DFT results

When tin-site gallium (Ga$_{Sn}$) in SnGe$_{2}$O$_{6}$ [C2/c] (1 in every 4 substituted) is calculated with r²SCAN+rVV10, the cell spin magnetic moment is 1 Bohr magnetons and the maximum local spin moment is 0.244 Bohr magnetons.

When cubic SrF$_{2}$(111) surface [Fm$\bar{3}$m] (film thickness 6.7 Å) is calculated with PBE+D4, the calculated band-gap energy is 6.4 eV.

When In2Al2As2PSb [Amm2] is calculated with r2SCAN, the ω$_{max}$(Γ) of the simulation cell is 358.6 cm-1 and the enthalpy of mixing ΔH$_{mix}$ from the Amm2 end members In$_{2}$Al$_{2}$P$_{3}$Sb and In$_{2}$Al$_{2}$As$_{3}$Sb is 6.373 meV atom⁻¹.

We ran LDA on layered hexagonal AlN (remark: doubtful: it includes the strain energy of another functional's geometry) and found that its formation energy from the elements is -1.6 eV per atom. When AlN (hexagonal, P63mc) is measured, the formation enthalpy is -318 kJ/mol, or -1.648 eV/atom (298 K).

We ran PBEsol on Hg$_{3}$Zn$_{3}$Te$_{5}$Se [P31m] and found that its crystallographic density D$_{x}$ is 6.944 g/cm³, its average nearest-neighbor distance ⟨d$_{NN}$⟩ is 2.631 angstrom, its lattice parameter along the a axis is 7.589 angstrom, its cell length c is 7.264 angstrom, its mean Se–neighbor distance (4 nearest neighbors) is 2.547 angstrom and its mean Te–neighbor distance (4 nearest neighbors) is 2.734 angstrom.

When a 2D form of ordered GaTe$_{0.5}$Se$_{0.5}$ is calculated with HSE06@PBE, the calculated band-gap energy is 2.3 eV.

When gallium-site cadmium (Cd$_{Ga}$) (site 1 of 2) in InGa$_{2}$AlO$_{6}$ [Cm] (1 in every 6 substituted) is calculated with PBE (remark: doubtful: it includes the strain energy of another functional's geometry), the substitution energy is 4.2 eV.

We ran HSE06 on α-quartz GeO$_{2}$(0001) surface [P3$_{1}$21] (film thickness 7.7 Å) and found that its conduction band minimum below the vacuum level is 5.3 eV.

When Zn substituting for Au (site 2 of 3) in Au5CuSn6 [P-3m1] (20% Zn) is calculated with PBE+SOC, the DOS within ~0.4 eV of E$_{F}$ is 0.364 states/eV per atom.

When a neutral missing oxygen atom (v$_{O}$) (next to 1 Sb and 2 Zn) in ZnSb$_{2}$O$_{4}$ [P4$_{2}$/mbc] (28-atom supercell, referenced to the pure elements) is calculated with r2SCAN, the formation enthalpy is 4.1 eV.

We ran PBE on In3AlGaN2As3 [Cm] and found that its formation energy from the elements is -0.1 eV per atom.

When a sheet of α-SnO [P4/nmm] (1 layer) is calculated with vdW-DF-cx, the cleavage energy E$_{cl}$ is 0.6 J/m².